First-principles data

A thin (100)-oriented layer of Ca2Cu2Ga intermetallic (about 8 Å thick, with Cd for the outermost Ca) was studied in HSE, where its density of states within about 0.2 eV of the Fermi level equals 0.452 states/eV per atom.

The (11-20) face of Ni7Cu2 intermetallic (P-31m) (8.5 Å film) was studied in r²SCAN, where its density of states within about 0.2 eV of the Fermi level equals 0.966 states/eV per atom, its spin polarisation near the Fermi level equals -68.25 % and its largest spin moment on one atom equals 0.863 μB.

LaSc2NO2 (P-3m1) was studied in MS0, where its density of states within about 0.2 eV of the Fermi level equals 0.161 states/eV per atom.

Within HISS, the (010) surface of Ti4Mo (P21/m) (8.7 Å film) is found to have a density of states within about 0.2 eV of the Fermi level of 0.716 states/eV per atom.

δ-Pd2Al3(11-20) (4.2 Å film) was studied in GGA-PBEsol, where its density of states within about 0.2 eV of the Fermi level equals 0.621 states/eV per atom.

Within HSE, a thin (0001)-oriented layer of chromium nitride (Cr3N2) (about 7 Å thick, with C for the outermost N) is found to have a density of states within about 0.2 eV of the Fermi level of 0.362 states/eV per atom.

The (010) face of titanium tantalum nitride (Ti5TaN6) (C2/m) (13.5 Å film) was studied in r²SCAN, where its density of states within about 0.2 eV of the Fermi level equals 0.415 states/eV per atom.

The (11-20) face of sodium zirconium sulfide (NaZrS2) (R-3m) (7.2 Å film) was studied in HSE, where its density of states within about 0.2 eV of the Fermi level equals 0.246 states/eV per atom.

The (001) surface of Ta2Cr (I4/mmm) (4.8 Å film) was studied in r²SCAN, where its density of states within about 0.2 eV of the Fermi level equals 0.736 states/eV per atom.

The (110) surface of HfRu2Ge (Fm-3m) (8.8 Å film) was studied in BLYP, where its density of states within about 0.2 eV of the Fermi level equals 0.493 states/eV per atom.

Within rev-vdW-DF2, the (100) surface of SrScHfPt2 (I-4m2) (4.5 Å film) is found to have a density of states within about 0.2 eV of the Fermi level of 1.013 states/eV per atom.

The (10-10) surface of La2Pd4InAl (P-3m1) (7.8 Å film) was studied in MS1 (remark: doubtful), where its density of states within about 0.2 eV of the Fermi level equals 0.581 states/eV per atom.

Within r²SCAN, the (100) surface of TaNi4Ga (C2/m) (8.5 Å film) is found to have a density of states within about 0.2 eV of the Fermi level of 0.620 states/eV per atom.

The (10-10) face of La2Ir intermetallic (P-3m1) (7.3 Å film) was studied in rev-vdW-DF2, where its density of states within about 0.2 eV of the Fermi level equals 1.370 states/eV per atom.

Within r²SCAN, the (010) surface of TeSe (P212121) (16.4 Å film) (remark: doubtful) is found to have a density of states within about 0.2 eV of the Fermi level of 0.279 states/eV per atom.

IrIn (C2/m) was studied in HSE, where its density of states within about 0.2 eV of the Fermi level equals 0.386 states/eV per atom.

Within PBEsol+SOC, SrVCoP2 (I-4m2) is found to have a density of states within about 0.2 eV of the Fermi level of 0.847 states/eV per atom, a largest spin moment on one atom of 0.400 μB and a largest orbital moment on one atom, in size of 0.005 μB.

Within r²SCAN, rammelsbergite (NiAs2) is found to have a density of states within about 0.2 eV of the Fermi level of 0.376 states/eV per atom.

Within GGA-PBEsol, the (101) face of barium nickel oxide (Ba3Ni2O6) (I4/mmm) (11.4 Å film) is found to have a density of states within about 0.2 eV of the Fermi level of 0.533 states/eV per atom, a spin polarisation near the Fermi level of 11.18 % and a largest spin moment on one atom of 0.709 μB.

Within r²SCAN+SOC, the (11-20) face of Sc4Pt2AuAg intermetallic (R-3m) (7.0 Å film) is found to have a density of states within about 0.2 eV of the Fermi level of 0.609 states/eV per atom.

NbAu2 intermetallic (I4/mmm) was studied in HISS (remark: doubtful), where its density of states within about 0.2 eV of the Fermi level equals 0.504 states/eV per atom and its mean Fermi velocity equals 7.652 10⁵ m/s.

Within GGA-PBEsol, the (11-20) face of lanthanum yttrium copper silicide (LaYCu2Si2) (P-3m1) (4.1 Å film) (remark: doubtful: the cells may differ in a second way, such as a distortion that only some of them made, so their differences needn't come from the stated change) is found to have a density of states within about 0.2 eV of the Fermi level of 0.579 states/eV per atom.

The (010) face of ScZr5Rh6 intermetallic (Cmmm) (6.9 Å film) was studied in r²SCAN, where its density of states within about 0.2 eV of the Fermi level equals 0.596 states/eV per atom.

Within GGA-PBEsol, Pt4PdZn5 intermetallic (P4/mmm) is found to have a density of states within about 0.2 eV of the Fermi level of 0.221 states/eV per atom.